Simulation summary

## AlBe2NO2 [P-3m1, #164]
DFT (r2SCAN) results
bulk modulus K: 233 GPa

## BaTe2F10 [C2/c]
HSE06+D3 results
atomic volume: 15 Å^3/atom

## U3Si (triuranium silicide) [C2/m, #12]
DFT (r2SCAN) results
remark: the magnetic order is undecided
largest atomic magnetic moment: 1.06 μ_B
magnetisation μ0M: 0.00 T
abs((N_↑ − N_↓)/(N_↑ + N_↓)) at EF: 0.00 %
lowest energy among non-FM spin configurations, referenced to FM: -1 meV per magnetic atom

## MnN4PrZn3 [P3m1, #156]
DFT (r2SCAN) results
remark: 4f moments left out; the magnetic order is undecided
magnetic moment per atom: 0.4 Bohr magnetons per atom